MACE-MPA-0 (machine-learned potential) predicts that a neutral As vacancy (V_As) (site 3 of 4) in InGa₅As₆ [#25] (supercell size: 24 atoms, reference: pure elements) has a ΔEf of 2.23 eV.

SevenNet-0 (machine-learned potential) gives a neutral H interstitial (Hᵢ) in hcp yttrium (supercell size: 36 atoms, reference: pure elements) a ΔEf of -1.01 eV.

PET-OMat-S (machine-learned potential) gives a neutral Pt-on-Se antisite defect (Pt_Se) (next to 3 Pt) in SnPtS₂Se₂ [#156] (supercell size: 24 atoms, reference: pure elements) (remark: doubtful: it includes the strain energy of another functional's geometry) a ΔEf of 1.14 eV.

AM05 predicts that a neutral H vacancy (V_H) in orthorhombic NaH₂N (supercell size: 32 atoms, reference: pure elements) (remark: doubtful: it includes the strain energy of another functional's geometry) has a ΔEf of 2.57 eV.

PET-OMat-S (machine-learned potential) predicts that a neutral S vacancy (V_S) (site 2 of 3) in MnNiP₂S₆ [#5] (supercell size: 30 atoms, reference: pure elements) (remark: doubtful: it includes the strain energy of another functional's geometry) has a ΔEf of 0.67 eV.

TPSS predicts that a neutral Ar interstitial in Cd2SnS3 [P-3m1] (24-atom cell, from the pure elements) (remark: doubtful: it includes the strain energy of another functional's geometry) has a ΔEf of 4.08 eV.

PBEsol predicts that a neutral N vacancy (V_N) in germanium nitride (Ge₃N₄) [#220] (N-rich environment, 28 atoms per supercell) has a ΔEf of 2.58 eV.

PBE predicts that a neutral Li interstitial (Liᵢ) in BGSe (BaGa₄Se₇) [#7] (supercell size: 24 atoms, reference: pure elements) (remark: doubtful: it includes the strain energy of another functional's geometry) has a ΔEf of -0.61 eV.

PET-OMat-S (machine-learned potential) predicts that a neutral Nb-on-Ta antisite defect (Nb_Ta) in ordered AgTa₀.₅Nb₀.₅O₃ [#148] (supercell size: 40 atoms, reference: pure elements) has a ΔEf of 1.18 eV.

PBE gives a neutral N vacancy (V_N) (site 3 of 4) in ordered Ga₀.₇₅Al₀.₂₅N [#156] (supercell size: 32 atoms, reference: pure elements) a ΔEf of 5.01 eV.

r2SCAN+rVV10 predicts that a neutral Li interstitial in CuPt-ordered In2PAs [R3m] (28-atom cell, from the pure elements) (remark: doubtful: it includes the strain energy of another functional's geometry) has a ΔEf of -0.32 eV.

r2SCAN+rVV10 gives a neutral F interstitial (Fᵢ) in SnSSe [#156] (supercell size: 24 atoms, reference: pure elements) (remark: doubtful: it includes the strain energy of another functional's geometry) a ΔEf of -1.32 eV.

PBEsol gives a neutral O vacancy (V_O) in zinc blende ZnO (Zn-rich environment, 32 atoms per supercell) a ΔEf of 0.81 eV.

rSCAN predicts that neutral interstitial Ga (Gaᵢ) in GaAl₂As₃ [#156] (supercell size: 24 atoms, reference: pure elements) (remark: doubtful: it includes the strain energy of another functional's geometry) has a ΔEf of 3.38 eV.

PBE predicts that a neutral N vacancy (V_N) (next to 2 Hf and 3 W) in HfWN₂ [#187] (supercell size: 32 atoms, reference: pure elements) has a ΔEf of 1.39 eV.

PBE predicts that a neutral H interstitial (Hᵢ) in NaAg₂ [#227] (Ag-rich environment, 24 atoms per supercell) has a ΔEf of 0.53 eV.